[r2SCAN shifted to the HSE06 gap with spin–orbit coupling] orthorhombic Cs₂TlI₃ [Immm]: direct absorption edge (α = 1 μm⁻¹) = 3.64 eV, theoretical excess of the optical onset over the energy gap = 0.05 eV, direct absorption edge (α = 10 μm⁻¹) = 3.68 eV, direct contribution to the absorption coefficient at 589 nm = 0.00 per μm, η_max of an ideal 0.5 μm thick solar cell (direct transitions only) = 0.7 %